DFT results

| crystal | space group | system | theory | result | experiment |
|---|---|---|---|---|---|
| indium sesquiselenide (In$_2$Se$_3$) | R$\bar{3}$c | T/K = 300 | r²SCAN+rVV10 | lattice thermal conductivity (k$_L$) 2.1 W/mK; isotopically pure κ$_{ph}$ 2.1 W/mK; lattice thermal conductivity κ$_L$ for 100 nm grains 1.5 W/mK; thermal diffusivity α (lattice only) 1.3 mm²/s; constant-volume volumetric heat capacity ρc_v 1.57 MJ/(m³ K); anharmonic phonon line width in % of frequency (heat-capacity-weighted average) 3.2 | In2Se3 (α1, hexagonal): thermal conductivity = 1.05 W/(m K) (300 K, lattice part) |
| chromium iridium fluoride (CrIrF$_6$) | R$\bar{3}$ | T/K = 300 | r²SCAN+U | κ$_{ph}$ ∥ a 15 W/mK; phonon thermal conductivity along b 15 W/mK; lattice thermal conductivity along the c axis 21 W/mK | - |
| BaSnP2Se8 | P-3 | at 300 K | r²SCAN+rVV10 | κ$_{ph}$ ∥ a 0.53 W/mK; phonon thermal conductivity along b 0.53 W/mK; lattice thermal conductivity along the c axis 0.42 W/mK | - |
| AgInGa4Te8 | C2 | at 300 K | r²SCAN+rVV10 | κ$_{ph}$ ∥ a 2.5 W/mK; phonon thermal conductivity along b 2.7 W/mK; lattice thermal conductivity along the c axis 2.5 W/mK | - |